DFT results

[r2SCAN] AlCoSi [P2₁/m, #11], under an applied pressure of 9 GPa: density of states within about 0.2 eV of the Fermi level = 0.439 states/eV per atom
[rev-vdW-DF2] Ga₅N₃P₂ [R3m, #160]: density of states within about 0.2 eV of the Fermi level = 0.049 states/eV per atom
[HISS] GaIn₃S₂Se₄ [Cm, #8] (remark: doubtful: it includes the strain energy of another functional's geometry): energy of mixing from In2SSe2 and Ga2SSe2 in the I41md structure = -0.102 meV/atom
[PET-OMAD-S (machine-learned potential)] Zn₂Cd₂CaS₅ [R3m, #160]: formation energy = -0.90 eV/atom
[PET-OMAD-S (machine-learned potential)] PtSn₂HfS₈ [C2/m, #12], -3% (100) biaxial strain (remark: without LO-TO splitting): highest zone-center phonon = 332 cm-1
[LAK] Al₂GaP₂N [Imm2, #44]: electron effective mass = 0.29 m_e
[rigid-ion Morse (force field)] h-MgO [P63/mmc], -0.75% biaxial strain in the (11-20) plane: energy relative to the unstrained cell = 0.554 meV/atom, mean in-plane stress, positive in tension = -1.044 GPa
[PBEsol] WNb₂HfN₄ [Pmm2, #25]: elastic Debye temperature = 622.4 K
[PBEsol+SOC] MgPtSn [F-43m]: lowest optical phonon at the zone centre (negative if imaginary) = 146.4 cm⁻¹
[N12] Cu₄Ni₆LuLa [P6/mmm, #191]: volume = 13.9 Å³/atom
[PBEsol] Co₂LaMgP₂ [P-3m1, #164]: volume = 15.3 Å³/atom
[MACE-MPA-0 (machine-learned potential)] GaAlSrB₂O₇ [R3, #146]: shear modulus (Hill average) = 27.34 GPa, Young's modulus (Hill average) = 74.35 GPa, highest zone-centre vibration of the computed cell = 1234 cm⁻¹, Poisson's ratio (Hill average) = 0.360, longitudinal speed of sound in a polycrystal = 6.462 km/s, transverse speed of sound in a polycrystal = 3.023 km/s
[PBEsol] KLiMgTe2 [I-4m2]: volume = 29.9 Å³/atom
[SevenNet-l3i5 (machine-learned potential)] V3In [Cmmm] (remark: doubtful: the cell is unstable against strain in DFT): shear modulus (Hill average) = 30.90 GPa, Young's modulus (Hill average) = 87.35 GPa, Poisson's ratio (Hill average) = 0.413, longitudinal speed of sound in a polycrystal = 5.412 km/s, transverse speed of sound in a polycrystal = 2.079 km/s, elastic Debye temperature = 281.3 K
[LDA] dihafnium sulfide [P6₃/mmc, #194], (10-10) plane strained biaxially by +2.4%, remaining dimensions unchanged: energy relative to the unstrained cell = 22.91 meV/atom, mean in-plane stress, positive in tension = 8.017 GPa
[HSE06+D3] AlPSiS [P3m1]: lowest optical phonon at the zone centre (negative if imaginary) = 97.60 cm⁻¹